Simulation summary

Calculations on the product complex for the gas-phase ligand-exchange reaction RhCl(PF₃)₂ + AlI₃ → RhI(PF₃)₂ + AlClI₂ (spin-zero state) with ωB97X-D3(BJ) yield an entropy relative to the separated reactants at 298 K and 1 bar of -185.3 J/(mol K), a Rh–I distance for the extra bond between the two reactants of 2.67 Å, a MBO of the extra Rh–I bond between the two reactants of 0.64 and a sum of Hirshfeld charges on the atoms of the first reactant of -0.05 e.